Q: What does r²SCAN give for an O vacancy near the interface of SiO2 on the polar faces of 4H-SiC (4.0 Å into the amorphous SiO2 from interface 1, the Si face, (0001), of 4H-SiC against SiO2, at a site bonded to 2 Si) (remark: one site in one model; one charge is only metastable; the same calculation in HSE06 missed its lab check)?
A: The position of the +1/0 charge transition level relative to the valence-band maximum of 4H-SiC is -0.58 eV.

Task: estimate the optB88-vdW//rev-vdW-DF2 result for the reaction CH2CHCH2* → CH2CHCH* + H* on Si-terminated CoSi2(111) (remark: the same calculation in rev-vdW-DF2 missed its lab check; the barrier may be too low, as DFT didn't follow the whole path).
Answer: energy barrier for the surface reaction from the adsorbed initial state 0.83 eV

Q: What does r²SCAN give for an O vacancy near the interface of amorphous SiO2 on amorphous InGaZnO4 (5.6 Å into the amorphous SiO2 from interface 1, at a site bonded to 2 Si) (remark: one site in one model; not converged with the cell's size; the same calculation in HSE06 missed its lab check)?
A: The disproportionation energy U_eff for 2 D^q → D^(q+1) + D^(q−1), q = +1 is 0.42 eV.

Task: estimate the rev-vdW-DF2 result for CH3C(CH2)CH3 adsorbed on NiAl(110) exposing both Al and Ni atoms.
Answer: adsorption zero-point energy difference, adsorbed minus free state 0.01 eV, net Bader charge of the adsorbate -0.03 e, work-function difference between the surface with and without the adsorbate, one adsorbate per 0.94 nm² -0.60 eV and maximum harmonic vibrational wavenumber of the adsorbate 3116 cm-1